Q: What does vdW-DF-C09 give for orthorhombic lutetium aluminum gallium boride Lu2AlGaB8 (No. 38) (remark: doubtful)?
A: The density of states N(E) averaged over approximately EF ± 0.4 eV is 0.122 states/eV per atom.

Task: estimate the r2SCAN result for hexagonal hafnium rhodium germanide HfRhGe (No. 189).
Answer: density of states N(E) averaged over approximately EF ± 0.4 eV 0.531 states/eV per atom

Q: What does r2SCAN give for ZnGeHf2O6 (R3)?
A: The CBM effective mass is 0.71 m₀.

Q: What does HSE06 give for the point defect Ga_Ge (site 2 of 3) in monoclinic SnGe3Si2N8 (No. 6) (substituted fraction x = 1/6)?
A: The calculated largest eigenvalue gap in the neighborhood of the Fermi level is 2.679 eV, the calculated energy gap between occupied and unoccupied states is 0.000 eV, the total magnetization of the cell is 1 Bohr magnetons and the largest local magnetic moment (spin contribution) is 0.226 Bohr magnetons.